| Formula | Space group | Method | Result |
|---|---|---|---|
| double perovskite WCdBa2O6 | #225 | r²SCAN+U | calculated band gap E_g 3.6 eV |
| FeCuCsF6 | #15 | r²SCAN+U | degree of spin polarisation of a current flowing in the best direction 0.0 %; largest altermagnetic band splitting 0.00 eV; mean altermagnetic spin-splitting energy ⟨ΔE⟩ 0.000 eV |